Simulation summary

Compound; Space group; Case; Method; Result
rhombohedral SnGePAs; R3m; -; N12; "density of states within about 0.2 eV of the Fermi level 0.359 states/eV per atom; mean Fermi velocity 7.488 10⁵ m/s"
trigonal CdScCsF6; P312; -; HSE; lowest optical phonon at the zone centre (negative if imaginary) 54.07 cm⁻¹
monoclinic LaSAt; C2/m; -; HSE06+D3(BJ); volume 34 Å³ per atom
trigonal Sn2Zr6O; P-3m1; -; r²SCAN; "density 7.385 g/cm³; mean distance to the nearest neighbour 2.462 Å; lattice constant a 6.360 Å; lattice constant c 5.140 Å; mean distance from the Zr site to its first shell of neighbours 2.271 Å"
tetragonal Si7C; I-42m; -; PET-OMAD-S (machine-learned potential); volume 17 Å³ per atom
tetragonal In2AgAsTe2; I-4m2; -; GGA-PBEsol; "shear modulus (Hill average) 16.99 GPa; Young's modulus (Hill average) 45.59 GPa; elastic constant C11 74.72 GPa; elastic constant C12 27.84 GPa; elastic constant C13 40.76 GPa; elastic constant C33 63.62 GPa"
CdHg3Te4; Amm2; +5.4% shear strain between [001] and [100]; PBEsol+D3; lowest optical phonon at the zone centre (negative if imaginary) 15.00 cm⁻¹
cubic CuInLa2; Fm-3m; -; MACE-MPA-0 (machine-learned potential); bulk modulus 48 GPa